{"compound": "non-crystalline InGaZnO4", "system": "O atom (bonded to 2 In, 1 Ga and 1 Zn; 2.06 Å from the defect) at an O vacancy holding one H (charge -1; as H on metal; the missing O was bonded to 2 In, 1 Ga and 1 Zn; nearest metals In at 1.6 Å, In at 2.0 Å, Zn at 2.2 Å, Ga at 3.3 Å and Ga at 3.4 Å)", "method": "LAK on r2SCAN geometries", "remark": "such values missed their lab check; a learned potential made the glass; metals trap two of the electrons, and in HSE06 such forms are almost never as stable as charge +1", "oxygen-17 quadrupolar coupling C_Q [MHz]": 1.77}